First-principles data

With DFT-PBEsol, we obtain for tetragonal LiLaMo$_{2}$O$_{8}$ in I$\bar{4}$ (under an applied pressure of 2 GPa) (remark: doubtful) a mean electron mass of 2.33 m_e.
With LAK, we obtain for Ga4AlAs5 in R3m a mean electron mass of 0.07 m_e.
With DFT-PBE, we obtain for Al2GaAs3 in Imm2 a mean electron mass of 0.08 m_e.
With DFT-PBEsol, we obtain for rhombohedral KLiNb$_{2}$O$_{6}$ in R3m (under biaxial strain of -0.8% in the (0001) plane) a mean electron mass of 1.85 m_e.
With DFT-PBE, we obtain for GeSiO4 in P21 (+2.25% shear strain between [001] and [010]) a mean electron mass of 0.59 m_e.
With DFT-PBEsol, we obtain for tetragonal Ca$_{2}$TiSnO$_{6}$ in P4/mmm (remark: doubtful) a mean electron mass of 0.62 m_e.
Calculations on trigonal GeBi$_{2}$Sb$_{2}$Te$_{7}$ in P3m1 (under biaxial strain of -1.6% in the (0001) plane) with rev-vdW-DF2 (remark: doubtful) yield a mean electron mass of 0.11 m_e.
With DFT-PBEsol, we obtain for trigonal HfZrGeO$_{6}$ in P3m1 a mean electron mass of 1.05 m_e.